crystal  case  functional  remark  quadrupole coupling C_Q of ¹⁷O [MHz]
a-InGaZnO4 cooled at a rate of 3 × 10¹² K/s  O atom (bonded to 2 In and 2 Ga; 2.71 Å from the defect) at interstitial H (charge -1; as H on metal; nearest metals In at 1.8 Å, Ga at 2.1 Å, Ga at 2.6 Å, Ga at 2.8 Å and Ga at 2.8 Å)  HSE06 on r2SCAN geometries  such values missed their lab check; a learned potential made the glass; usually not the lowest form at this charge; includes a lasting rearrangement of the glass  -4.40